formula & symmetry & case & method & remark & result \\
\hline
GaAs & F-43m & Sb on As's site at the As core of the 90° Shockley partial, Burgers vector 1/6⟨112⟩, line along ⟨110⟩, glide plane (111), core structure: glide set, with the double-period reconstruction, one defect per 16.0 Å of line & r²SCAN & not checked against measurements & transition level above the bulk valence band (0/-2, at the core) 0.68 eV; transition level above the bulk valence band (-2/-3, at the core) 0.72 eV \\
orthorhombic Pmc2₁ MgZnO$_2$ with Zr at 1.3×10²¹ cm⁻³ on 6.25% of Zn sites & - & atomically ordered alloy, neutral dopants on a regular lattice, r2SCAN cell of the dopant-free crystal, SOC off & LAK on r2SCAN geometries & not checked against measurements & shift of the valence band edge on doping (aligned at the host's cores) -0.060 eV; spectral weight kept by the valence band edge 82 %; share of the valence band edge on Zr 0.1 % \\
monoclinic hafnia & - & Sr–Ti defect pair (SrHf–TiHf), charge -1, spin 1/2, about C1 symmetry, nucleus: Ti with 6 O at 1.84 to 2.17 Å, part of the defect, 2.85 Å from the atom with the most spin & r2SCAN on HSE06 geometries & not checked against measurements; this charge is never the stable one & quadrupole coupling eQVzz/h of ⁴⁷Ti -23.2 MHz \\
Mg at the Σ7 (321) symmetric tilt boundary with a [-111] tilt axis in bcc molybdenum & - & sitting substitutionally on Mo positions, solute excess counted as 1.08 solute atoms per nm² & PBEsol + Landauer transport & the same calculation in r2SCAN missed its lab check on pure metals' clean boundaries; may not be converged & specific resistance added to the clean boundary's 0.082 fΩ m²; specific resistance 0.820 fΩ m²; mean electron reflection probability 50.3 %; Landauer conductance per area 0.6130 ×10¹⁵ S/m² \\
amorphous ZrO2 & - & reaction Zr-O + CH3OH → Zr-OCH3 + H-O of one molecule with one Zr-O bond, at one 2.05 Å bond picked as typical, with the attacked Zr bonded to 6 O, and the leaving O to 3 Zr at angles of 99° and 125° to the bond & r2SCAN+rVV10 & this method missed its lab check on reaction energies; a learned potential made the glass; other bonds change too; the search is unsure in glasses with a metal; the molecule splits at another bond first & reaction energy (from the free gas and the empty glass, negative if favourable) 2.27 eV \\
O-covered Ir(111) (0.25 ML, fcc sites, 2×2) & - & C atom (bonded to 3 H and Al) of intact adsorbed AlMeCl2, coverage = 0.98/nm2 & PBEsol ΔSCF on r2SCAN+rVV10 geometries & not checked against measurements; at best metastable, as a reacted form is lower & core-level C 1s binding-energy shift (relative to C bonded to 3 H and Al in gaseous AlMeCl2, after adding the adsorbate-free surface's work function) -1.86 eV \\
surface step Ti(CH$_3$)Cl$_3$* + H* → Ti(CH$_3$)Cl$_2$* + HCl* on the Al-terminated Al$_3$Ti(110) surface carrying 17.1 preadsorbed H per nm² & - & 1.4 nm² surface supercell & harmonic transition-state theory on r2SCAN+rVV10//rev-vdW-DF2 & the same calculation in rev-vdW-DF2 missed its lab check on clean surfaces' barriers; the barrier may be too high, as the path starts above the reactants' lowest state; the surface itself rearranges; the layer rearranges into a higher form than its reference, and a lower one may exist; the search may have missed a lower arrangement of the layer; a lower path, on which other bonds change too, may exist; may be too fast, as any rise to the separated fragments isn't counted & log10 of the forward rate constant in s⁻¹ (200 °C, per site at unit coverages) -13.8; log10 of the forward rate constant in s⁻¹ (300 °C, per site at unit coverages) -9.2; log10 of the forward rate constant in s⁻¹ (400 °C, per site at unit coverages) -6.1 \\
amorphous In-Ga-Zn oxide (In:Ga:Zn = 2:1:2) & - & In atom (bonded to 5 O; 3.23 Å from the defect) at interstitial H (charge -1; as a hydroxyl; nearest metals In at 2.6 Å, In at 2.7 Å, Ga at 2.7 Å, In at 2.8 Å and In at 3.0 Å) & LAK on r2SCAN geometries & such values missed their lab check, which had only other elements; a learned potential made the glass; it may ionize in a larger cell; metals trap two of the electrons, and in HSE06 such forms are almost never as stable as charge +1; includes a lasting rearrangement of the glass & quadrupole coupling C_Q of ¹¹⁵In -206 MHz \\